Calculated properties

Within HSE06 on r2SCAN geometries, an O atom (bonded to 2 In, 1 Ga and 1 Zn; 3.13 Å from the defect) at an O vacancy (charge 0; the missing O was bonded to 3 In; nearest metals In at 1.7 Å, In at 1.9 Å, In at 2.0 Å, Zn at 3.1 Å and Zn at 3.4 Å) in a-InGaZnO$_{4}$ (low density, 4.75 g/cc) (remark: such values missed their lab check; a learned potential made the glass; the sign means little, as η is near 1) is found to have a quadrupole coupling C_Q of ¹⁷O of 2.03 MHz.
Within LAK on r2SCAN geometries, an O atom (bonded to 1 In, 1 Ga and 1 Zn at 1.84 to 2.08 Å) in amorphous phase of In-Ga-Zn-O with 2:2:1 cation stoichiometry (sample 1, generated by quenching, no defect introduced) (remark: such values missed their lab check; a learned potential made the glass) is found to have a quadrupole coupling C_Q of ¹⁷O of 4.45 MHz.